DFT results

DFT (PBEsol) predicts that a gamma-CuTi(001) slab (11.7 Å film) has a mean distance to the nearest neighbour of 2.559 Å, a distance between the film's outermost nuclei of 9.857 Å and a shortest distance between two atoms of 2.524 Å. rVV10 gives a freestanding sheet of 3R graphite (C) (3 layers) a mean distance to the nearest neighbour of 1.426 Å, a height between the outermost atoms of 6.776 Å and a mean spacing of the layers of 3.388 Å. DFT (PBEsol) gives a film, in (001) orientation, of AlPt₂Mg (about 10 Å thick (on the ordered crystal's own axes), with Zn for the outermost Mg) a mean distance to the nearest neighbour of 2.548 Å, a height between the outermost atoms of 8.171 Å and a distance from a replaced site to the nearest atom of the rest of the film of 2.589 Å. r2SCAN meta-GGA gives the (100) surface of LaIrGe3 in I4mm (8.8 Å film) a mean distance to the nearest neighbour of 2.584 Å, a distance between the film's outermost nuclei of 7.023 Å and a shortest distance between two atoms of 2.383 Å. DFT (PBEsol) gives a ScInSe₃(11-20) slab in P6₃/mmc (4.3 Å film) a mean distance to the nearest neighbour of 2.586 Å, a distance between the film's outermost nuclei of 2.637 Å and a shortest distance between two atoms of 2.475 Å. DFT (PBEsol) predicts that a BiTlSeTe(11-20) slab in R3m (8.7 Å film) has a mean distance to the nearest neighbour of 2.855 Å, a distance between the film's outermost nuclei of 6.635 Å and a shortest distance between two atoms of 2.708 Å. rev-vdW-DF2 predicts that a freestanding sheet of tetragonal FeTe in P4/nmm (2 layers) has a mean distance to the nearest neighbour of 2.558 Å, a height between the outermost atoms of 10.24 Å and a mean spacing of the layers of 6.552 Å. r2SCAN meta-GGA predicts that a SnGaTe₂(110) slab in P4/mmm (9.1 Å film) has a mean distance to the nearest neighbour of 2.990 Å, a distance between the film's outermost nuclei of 6.415 Å and a shortest distance between two atoms of 2.846 Å. DFT (PBEsol) predicts that a CuSbS₂(100) slab in Pmn2₁ (7.7 Å film) has a mean distance to the nearest neighbour of 2.368 Å, a distance between the film's outermost nuclei of 6.432 Å and a shortest distance between two atoms of 2.197 Å. DFT (PBEsol) gives a Heusler SnMnNi₂(110) slab in Fm-3m (6.3 Å film) a mean distance to the nearest neighbour of 2.514 Å, a distance between the film's outermost nuclei of 4.631 Å and a shortest distance between two atoms of 2.453 Å. DFT (PBE) predicts that the (0001) facet of quartz (SiO₂) in P3₂21 (11.0 Å film) has a mean distance to the nearest neighbour of 1.603 Å, a distance between the film's outermost nuclei of 10.28 Å and a shortest distance between two atoms of 1.527 Å. DFT (PBE) predicts that an A7 Sb(10-11) slab (14.4 Å film) has a mean distance to the nearest neighbour of 2.960 Å, a distance between the film's outermost nuclei of 12.70 Å and a shortest distance between two atoms of 2.956 Å. DFT (PBEsol) gives the (11-20) surface of BaZrPI in R3m (4.1 Å film) a mean distance to the nearest neighbour of 2.750 Å, a distance between the film's outermost nuclei of 2.598 Å and a shortest distance between two atoms of 2.526 Å. DFT (PBEsol) predicts that a NiPtFe₂(110) slab in Pmmm (8.5 Å film) has a mean distance to the nearest neighbour of 2.474 Å, a distance between the film's outermost nuclei of 6.389 Å and a shortest distance between two atoms of 2.426 Å. DFT-LDA gives a ZnBeCaGe₂(100) slab in P4/nmm (4.0 Å film) a mean distance to the nearest neighbour of 2.444 Å, a distance between the film's outermost nuclei of 2.508 Å and a shortest distance between two atoms of 2.258 Å. DFT (PBEsol) gives a ZnNa₂GeO₄(010) slab in C222₁ (7.7 Å film) a mean distance to the nearest neighbour of 1.888 Å, a distance between the film's outermost nuclei of 6.872 Å and a shortest distance between two atoms of 1.687 Å. DFT (PBE) predicts that a ZnMgO₂(100) slab in Pmn2₁ (6.6 Å film) has a mean distance to the nearest neighbour of 1.925 Å, a distance between the film's outermost nuclei of 5.004 Å and a shortest distance between two atoms of 1.889 Å. DFT (PBE) gives a film, in (0001) orientation, of Ru (about 9 Å thick, with Ni for the outermost Ru) a mean distance to the nearest neighbour of 2.534 Å, a height between the outermost atoms of 6.033 Å and a distance from a replaced site to the nearest atom of the rest of the film of 2.534 Å. DFT-LDA predicts that an In₃Ni₂(0001) slab in P-3m1 (5.2 Å film) has a mean distance to the nearest neighbour of 2.625 Å, a distance between the film's outermost nuclei of 3.641 Å and a shortest distance between two atoms of 2.616 Å. DFT (PBEsol) predicts that an AlGaO₃(11-20) slab in R3m (6.2 Å film) has a mean distance to the nearest neighbour of 1.828 Å, a distance between the film's outermost nuclei of 5.850 Å and a shortest distance between two atoms of 1.704 Å. DFT (PBEsol) predicts that the (100) surface of Zr2Co2In in P4/mbm (10.6 Å film) has a mean distance to the nearest neighbour of 2.582 Å, a distance between the film's outermost nuclei of 9.177 Å and a shortest distance between two atoms of 2.480 Å. r2SCAN meta-GGA predicts that the (110) surface of chalcopyrite MgSnAs2 in I-42d (4.3 Å film) has a mean distance to the nearest neighbour of 2.527 Å, a distance between the film's outermost nuclei of 2.980 Å and a shortest distance between two atoms of 2.502 Å. DFT (PBE) gives a GaInPSb(11-20) slab in P3m1 (6.4 Å film) a mean distance to the nearest neighbour of 2.524 Å, a distance between the film's outermost nuclei of 5.195 Å and a shortest distance between two atoms of 2.374 Å. DFT (PBEsol) predicts that a TaAlO₄(010) slab in C2/c (10.0 Å film) has a mean distance to the nearest neighbour of 1.846 Å, a distance between the film's outermost nuclei of 9.306 Å and a shortest distance between two atoms of 1.762 Å.